First-principles data

Ba3ZrTi2O9 in Pmm2, +1.12% shear deformation between [100] and [010]; PBE (remark: doubtful); orientationally averaged effective hole mass (harmonic average) 1.373 mₑ
MnFeCo6 in P4/mmm; PBEsol; density of states at the Fermi energy 1.710 states/eV per atom; electron spin polarization in an energy window around E_F 14.08 %; max. atomic spin moment m_s 2.418 Bohr magnetons